Computed values

* amorphous HfO2 with 6.7×10¹⁴ OH/cm², reaction Hf(NMe2)4 → HfC8H24N4(H)* (in which the surface's O-H bond parts, with what it took from the surface in brackets; Hf(NMe2)4 = tetrakis(dimethylamido)hafnium) at a full inhibitor layer of 1-octanethiol (bound by OctSH + OH* → C8H17S* + H2O; 4.2 per nm²), less one molecule per cell,, 1.19 nm² cell, gas at 10 Pa: transition-state theory on HSE06-D3(BJ)//r²SCAN+rVV10 (remark: not checked against measurements; from a constrained structure, not a true saddle; one patch of a glass that a learned potential made; the product can fall back, so it assumes a further step that takes 1 s; the top may be a constrained point on the way into the layer; with estimated vibrations) log10 of the net rate per site in s⁻¹ at 150 °C, ignoring competing reactions -5.8, log10 of the net rate per site in s⁻¹ at 250 °C, ignoring competing reactions -8.4, log10 of the net rate per site in s⁻¹ at 350 °C, ignoring competing reactions -10.4
* O-terminated TiN(111) (a complete O layer on the sites of the next N layer, H on a third of the O) carrying the product of O-H* + MoO2Br2 → O-MoO2Br* + HBr, H2 adsorbed, 0.93 nm² cell: r²SCAN+rVV10 (remark: the reference surface relaxed to a lower form) d_min(H_mol–H_surf) 2.38 angstrom, net QTAIM (Bader) charge of the adsorbed species 0.00 e